Computed values

* AlH2F* → AlHF* + H* on the Al-terminated RuAl(100) surface: harmonic transition-state theory on rev-vdW-DF2 (remark: this method missed its lab check on barriers) log10 k_f(200 °C) in s⁻¹ 2.6, log10 k_f(300 °C) in s⁻¹ 4.5, log10 k_f(400 °C) in s⁻¹ 5.9, lg(k_rev/s⁻¹) at 300 °C, site-normalised, unit coverages 8.5, log10 of the fraction of gas-phase collisions with the surface that lead to reaction at 300 °C 0.0
* the reaction Ir(acac)(CO)2* + H* → Ir(CO)2* + Hacac* on Ir(111), Hacac: acetylacetone (enol), acac: acetylacetonate: harmonic transition-state theory on r²SCAN+rVV10//rev-vdW-DF2 (remark: the same calculation in rev-vdW-DF2 missed its lab check on barriers; the saddle is only one stage's, and another may be higher; DFT didn't follow the whole path; the saddle is mainly another motion than the bond's breaking) log10 of the forward rate constant in s⁻¹ at 200 °C, per site at unit coverages -5.2, log10 of the forward rate constant in s⁻¹ at 300 °C, per site at unit coverages -2.0, log10 of the forward rate constant in s⁻¹ at 400 °C, per site at unit coverages 0.2, lg(k_rev/s⁻¹) at 300 °C, site-normalised, unit coverages 3.1
* the reaction cyclo[C(CH2CH3)CH2CH2CHCHCH]* → cyclo[C(CH2CH3)CH2CHCHCHCH]* + H* on Mo(110): harmonic transition-state theory on r²SCAN+rVV10//rev-vdW-DF2 (remark: the same calculation in rev-vdW-DF2 missed its lab check on barriers) log10 k_f(200 °C) in s⁻¹ 11.9, log10 k_f(300 °C) in s⁻¹ 12.1, log10 k_f(400 °C) in s⁻¹ 12.3, lg(k_rev/s⁻¹) at 300 °C, site-normalised, unit coverages 5.5, log10 of the fraction of gas-phase collisions with the surface that lead to reaction at 300 °C 0.0
* splitting of surface-bound Ta(HI)NI into surface-bound TaNI and HI on the nitrogen-terminated (10-11) face of the epsilon phase of TaN: harmonic transition-state theory on r²SCAN+rVV10//rev-vdW-DF2 (remark: the same calculation in rev-vdW-DF2 missed its lab check on barriers) log10 k_f(200 °C) in s⁻¹ 6.8, log10 k_f(300 °C) in s⁻¹ 7.7, log10 k_f(400 °C) in s⁻¹ 8.4, lg(k_rev/s⁻¹) at 300 °C, site-normalised, unit coverages 6.1
* AlCl3F* → AlCl3* + F* on the Al-terminated Al3Ta(110) surface: harmonic transition-state theory on rev-vdW-DF2 (remark: this method missed its lab check on barriers) log10 k_f(200 °C) in s⁻¹ 9.4, log10 k_f(300 °C) in s⁻¹ 10.1, log10 k_f(400 °C) in s⁻¹ 10.5, lg(k_rev/s⁻¹) at 300 °C, site-normalised, unit coverages 10.7
* CH3CHCO(a) → CH2CHCO(a) + H(a) on the Co(0001) facet: harmonic transition-state theory on optB88-vdW//rev-vdW-DF2 (remark: the same calculation in rev-vdW-DF2 missed its lab check on barriers) log10 k_f(200 °C) in s⁻¹ 7.1, log10 k_f(300 °C) in s⁻¹ 8.1, log10 k_f(400 °C) in s⁻¹ 8.8, lg(k_rev/s⁻¹) at 300 °C, site-normalised, unit coverages 6.0, log10 of the fraction of gas-phase collisions with the surface that lead to reaction at 300 °C 0.0
* CH2CHC(O)CHCHCHCH(a) → CH2CHC(O)CHCHCHC(a) + H(a) on the Ni(111) facet: harmonic transition-state theory on optB88-vdW//rev-vdW-DF2 (remark: the same calculation in rev-vdW-DF2 missed its lab check on barriers; close to its periodic image, so may depend on the cell's size) log10 k_f(200 °C) in s⁻¹ 7.7, log10 k_f(300 °C) in s⁻¹ 8.7, log10 k_f(400 °C) in s⁻¹ 9.4, lg(k_rev/s⁻¹) at 300 °C, site-normalised, unit coverages 8.1
* reaction of adsorbed H2O with adsorbed O to form 2 adsorbed OH on the Co/Si-terminated (100) surface of CoSi: harmonic transition-state theory on optB88-vdW//rev-vdW-DF2 (remark: the same calculation in rev-vdW-DF2 missed its lab check on barriers; a lower minimum lies just before the saddle) log10 of the forward rate constant in s⁻¹ at 200 °C, per site at unit coverages 12.6, log10 of the forward rate constant in s⁻¹ at 300 °C, per site at unit coverages 12.5, log10 of the forward rate constant in s⁻¹ at 400 °C, per site at unit coverages 12.4
* the reaction Ru(hfac)* + H* → Ru* + Hhfac* on Ru(0001), Hhfac: hexafluoroacetylacetone (enol), hfac: hexafluoroacetylacetonate: harmonic transition-state theory on r²SCAN+rVV10//rev-vdW-DF2 (remark: the same calculation in rev-vdW-DF2 missed its lab check on barriers; the saddle is only one stage's, and another may be higher; the barrier may be far too high, as the path may not begin at the reactant's lowest pose; DFT didn't follow the whole path) log10 of the forward rate constant in s⁻¹ at 200 °C, per site at unit coverages -7.6, log10 of the forward rate constant in s⁻¹ at 300 °C, per site at unit coverages -3.8, log10 of the forward rate constant in s⁻¹ at 400 °C, per site at unit coverages -1.2, lg(k_rev/s⁻¹) at 300 °C, site-normalised, unit coverages 1.2
* elementary step AlH2I* → AlHI* + H* at the Al/Co-terminated (110) surface of CoAl: harmonic transition-state theory on r²SCAN+rVV10//rev-vdW-DF2 (remark: the same calculation in rev-vdW-DF2 missed its lab check on barriers; the slab's lower magnetic state isn't used) log10 k_f(200 °C) in s⁻¹ 13.0, log10 k_f(300 °C) in s⁻¹ 13.0, log10 k_f(400 °C) in s⁻¹ 13.0, lg(k_rev/s⁻¹) at 300 °C, site-normalised, unit coverages 11.6, log10 of the fraction of gas-phase collisions with the surface that lead to reaction at 300 °C 0.0
* CH3CH* -> CH3C* + H* on RhSi(011) with the MnP structure, Si-terminated, in the b < a < c setting: harmonic transition-state theory on rev-vdW-DF2 (remark: this method missed its lab check on barriers) log10 k_f(200 °C) in s⁻¹ 1.3, log10 k_f(300 °C) in s⁻¹ 3.4, log10 k_f(400 °C) in s⁻¹ 4.9, lg(k_rev/s⁻¹) at 300 °C, site-normalised, unit coverages 9.6
* reaction Ir(Me-amd)* → Ir(CH3NC(CH2)NCH3)* + H* on Si-terminated IrSi(011) (axes b < a < c), Me-amd: N,N'-dimethylacetamidinate: harmonic transition-state theory on r²SCAN+rVV10//rev-vdW-DF2 (remark: the same calculation in rev-vdW-DF2 missed its lab check on barriers) log10 k_f(200 °C) in s⁻¹ -0.1, log10 k_f(300 °C) in s⁻¹ 2.1, log10 k_f(400 °C) in s⁻¹ 3.6, lg(k_rev/s⁻¹) at 300 °C, site-normalised, unit coverages 2.9